Simulation summary

| Compound | Symmetry | Functional | Result |
|---|---|---|---|
| monoclinic Hf5VC3 | No. 12 | r²SCAN | net magnetic moment μ 0.0 μ_B/atom |
| GaF3(0001)/hexagonal MoTe2(0001) interface | - | r²SCAN+rVV10 | W_sep 0.180 J m-2; minimum interfacial distance 3.06 Å; interface dipole potential step ΔV 0.680 eV |